PBEsol+D3(BJ) run on Ga₅PAs₂Sb₂(010) surface (Cm), 6.1 Å slab (remark: doubtful: it includes the strain energy of another functional's geometry) finished: γ_surf = 0.96 J m⁻²
DFT-PBEsol run on Hf₂N(001) surface (Pnnm), 9.6 Å slab finished: γ_surf = 2.60 J m⁻²
CHGNet 0.3.0 (machine-learned potential) run on Ti₂VO₆(010) surface (Pnnm), 9.9 Å slab finished: γ_surf = 0.54 J m⁻²
HISS run on Cu₂ZnAl₂(100) surface (Pmmn), 6.1 Å slab (remark: doubtful: it includes the strain energy of another functional's geometry) finished: γ_surf = 1.33 J m⁻²
DFT-PBEsol run on CuZn2P2O8 (P-1), (001) surface, 6.1 Å film finished: γ_surf = 0.27 J m⁻²
PET-OMat-S (machine-learned potential) run on NaHgSe(010) surface (C2/m), 13.4 Å slab finished: γ_surf = 0.17 J m⁻²
PET-MAD-S 1.6 (machine-learned potential) run on AuAgIn₄(101) surface (P4/mmm), 3.8 Å slab finished: γ_surf = 0.56 J m⁻²
DFT-r2SCAN run on Mg3HfTi2N6 (C2/m), (010) surface, 4.6 Å film finished: γ_surf = 3.05 J m⁻²
WC run on MgScS₂(11-20) surface (R-3m), 5.4 Å slab (remark: doubtful: it includes the strain energy of another functional's geometry) finished: γ_surf = 1.18 J m⁻²
optPBE-vdW run on HfRhCuAl (F-43m), (110) surface, 4.4 Å film (remark: doubtful: it includes the strain energy of another functional's geometry) finished: γ_surf = 1.69 J m⁻²
mBEEF run on Sc₂SbS(11-20) surface (R3m), 9.3 Å slab (remark: doubtful: it includes the strain energy of another functional's geometry) finished: γ_surf = 0.88 J m⁻²
HISS run on rutile MgF2 (P42/mnm), (110) surface, 13.1 Å film (remark: doubtful: it includes the strain energy of another functional's geometry) finished: γ_surf = 0.68 J m⁻²
CHGNet 0.3.0 (machine-learned potential) run on ScPd2In2 (P-3m1), (0001) surface, 10.9 Å film finished: γ_surf = 0.31 J m⁻²
SCAN+rVV10 run on AgIn₃(11-20) surface (P-6m2), 8.1 Å slab (remark: doubtful: it includes the strain energy of another functional's geometry) finished: γ_surf = 0.42 J m⁻²
PET-OMat-S (machine-learned potential) run on VIrGa(10-10) surface (P-62m), 6.2 Å slab finished: γ_surf = 2.10 J m⁻²
PBEsol+D3(BJ) run on InAl₄P₄As(11-20) surface (R3m), 5.9 Å slab (remark: doubtful: it includes the strain energy of another functional's geometry) finished: γ_surf = 1.20 J m⁻²
PET-OMat-S (machine-learned potential) run on Ca₂HfO₄(100) surface (Pbam), 8.5 Å slab finished: γ_surf = 1.36 J m⁻²
DFT-PBEsol run on WMo₂Ru₃(11-20) surface (P-6m2), 4.1 Å slab finished: γ_surf = 3.06 J m⁻²
SevenNet-0 (machine-learned potential) run on TiTaMoCo (F-43m), (110) surface, 6.5 Å film finished: γ_surf = 2.35 J m⁻²
MACE-MPA-0 (machine-learned potential) run on Mg2Hf2Pt3 (R-3m), (10-11) surface, 3.9 Å film finished: γ_surf = 1.54 J m⁻²
PET-OMat-S (machine-learned potential) run on YMn2B2 (I4/mmm), (100) surface, 3.4 Å film finished: γ_surf = 2.00 J m⁻²
DFT-PBEsol run on W₈Ru(100) surface (I4/mmm), 9.4 Å slab finished: γ_surf = 4.18 J m⁻²
r2SCAN+SOC run on HfZr₂TiN₄(11-20) surface (P3m1), 6.2 Å slab (remark: doubtful: it includes the strain energy of another functional's geometry) finished: γ_surf = 2.48 J m⁻²
MACE-MPA-0 (machine-learned potential) run on Na₂AgAuTe₂(11-20) surface (P-6m2), 9.3 Å slab finished: γ_surf = 0.23 J m⁻²
r2SCAN+SOC run on VPd₆Cu₅(010) surface (Cmmm), 17.5 Å slab (remark: doubtful: it includes the strain energy of another functional's geometry) finished: γ_surf = 1.65 J m⁻²
DFT-PBEsol run on Pd3Zn2O8 (C2/m), (110) surface, 10.0 Å film finished: γ_surf = 1.31 J m⁻²
r2SCAN+SOC run on SrSn₄(110) surface (Cmcm), 13.7 Å slab (remark: doubtful: it includes the strain energy of another functional's geometry) finished: γ_surf = 0.47 J m⁻²
MS1 run on V₃Si₂(100) surface (P4/mbm), 9.5 Å slab (remark: doubtful: it includes the strain energy of another functional's geometry) finished: γ_surf = 2.72 J m⁻²
PET-OMat-S (machine-learned potential) run on Zr₂Co₃Al(10-10) surface (P6₃/mmc), 13.1 Å slab finished: γ_surf = 2.12 J m⁻²
DFT-HSE06 run on Ag₈Sn₃(100) surface (C2/m), 9.1 Å slab (remark: doubtful: it includes the strain energy of another functional's geometry) finished: γ_surf = 0.77 J m⁻²
optB88-vdW run on ferruccite (NaBF₄) (Cmcm), (100) slab, 6.8 Å slab finished: γ_surf = 0.25 J m⁻²
DFT-r2SCAN run on TiPd₂In(10-10) surface (P6₃/mmc), 7.6 Å slab finished: γ_surf = 1.67 J m⁻²